Mg₄Mo₂O₉ (P3̄c1) | r²SCAN+rVV10 | density 4.62 g/cm3 | signed distance to the hull of all other phases (positive above) 78 meV/atom | atomisation energy per atom 5.58 eV atom⁻¹
Mg₂Si₂As₃P (101) (C2) | r²SCAN | specific surface energy 0.79 J m-2
YSc2Sn (Cmcm) | r²SCAN | elongation of the Wulff polyhedron 1.01 | Wulff shape flatness 1.4 | ⟨γ⟩_Wulff 1.01 J m-2 | ΔEf (5 nm particle) -0.326 eV atom⁻¹ | equilibrium morphology sphericity 0.89
Ti₂SnN (P6₃/mmc) | r²SCAN | compression modulus 141 GPa
Ru2Be2Al (I4/mmm) | r²SCAN | heat of formation -0.35 eV atom⁻¹
TcFe₃Al₂ (Cmmm) | r²SCAN | shear modulus G 72 GPa | Young modulus 187 GPa
Cu₂ZnGeTe₄ (110) (I4̄2m) | r²SCAN | specific surface energy 0.41 J m-2
Ga5P3Te3 (Pmm2) | HSE06 | average volume per atom 24.9 Å³ per atom
Bi₂Ge₂S₅ (P3̄m1) | r²SCAN+D4 | E_f(V_S) at the surface 1.54 eV
AgPS (Pnma) | r²SCAN | density 4.55 g/cm3 | signed distance to the hull of all other phases (positive above) 35 meV/atom | atomisation energy per atom 3.23 eV atom⁻¹
aluminum chloride (111) (Cmcm) | r²SCAN | specific surface energy 0.07 J m-2
ZrPdSi (101) (Pnma) | r²SCAN | specific surface energy 2.20 J m-2